First-principles data

crystal & symmetry & case & functional & remark & result \\
\hline
Au & Fm-3m & Cu on Au's site at the intrinsic stacking fault on (111) & PBEsol on rescaled r²SCAN geometries (VASP) & not checked against measurements & ΔE_seg (site adjacent to the fault plane, nearest position, negative = segregation favored) 0.028 eV; ΔE_seg (most favorable site near the fault, negative = segregation favored) 0.001 eV \\
freestanding (101)-oriented tetragonal ZrO2 (P42/nmc) thin film with a thickness of 5 cation layers & - & indexed on a 3.6 × 3.6 × 5.2 Å cell, at -1.5% biaxial strain, bare & one-shot HSE06 on r²SCAN+rVV10 orbitals and geometries & this method missed its lab check; the k-mesh can miss a band edge & E_vac − E_VBM(bulk) averaged over both surfaces 8.38 eV \\
Si & - & point defect Ru_{i}, charge -1, spin 1/2, about D2d symmetry, nucleus: Si with 4 Si at 2.31 to 2.35 Å, 4.75 Å from the atom with the most spin, mean of 4 alike & HSE06 hybrid DFT & - & spin density integrated over the atom's Voronoi cell -0.001 electrons; s-orbital spin population in the atom's PAW sphere -0.001 electrons; atomic p spin population ρ_p (PAW sphere) -0.001 electrons; d-orbital spin population in the atom's PAW sphere 0.001 electrons \\
AlN & - & zinc hopping between interstitial positions, path: the lowest for long-range travel within one plane, charge 0 & DFT (PBEsol) & a rival form or path lies close; not checked against measurements & migration volume (positive if pressure raises the barrier) 1.6 Å³; strain derivative of the migration barrier for biaxial strain in the (001) plane (tensile positive) 13 meV/%; min. dE_m/dε over orientations (uniaxial stress ∥ [100], tensile ε > 0) -5 meV/%; maximum strain derivative of the migration barrier over orientations, uniaxial stress along [100] (tensile strain positive) 23 meV/% \\
gas-phase reaction SiCl3(StBu) → SiCl3 + StBu & - & - & a collision-limit estimate on ωB97M-V//PBE0-D3(BJ) & not checked against measurements & upper-bound log10 k(p→∞) at 200 °C, with k in s⁻¹ -21.1; upper-bound log10 k(p→∞) at 300 °C, with k in s⁻¹ -14.0; upper-bound log10 k(p→∞) at 400 °C, with k in s⁻¹ -9.0 \\
(100) surface of HfF4 & - & reaction Hf(OCH3)2* + F* + Si(CH3)3(OCH3)(g) → Hf(OCH3)3* + SiF(CH3)3(g) at a top Hf atom (originally bonded to 6 F), 1.52 nm² cell & HSE06-D3(BJ)//r²SCAN+rVV10 & not checked against measurements; a state may be metastable & ΔE_rxn for the ligand-uptake step -0.07 eV \\
vapor-phase elimination of atomic H from SnH2F to give SnHF & - & - & ωB97M-V//ωB97X-D3(BJ) & not checked against measurements & bond dissociation energy (BDE) at 0 K 1.53 eV \\
InMe3 adsorbed on a free monolayer of MoS2 & - & coverage 0.72 per nm², intact & RPBE-D3//r²SCAN+rVV10 & not checked against measurements & energy of adsorption, negative when adsorption is favorable -0.61 eV \\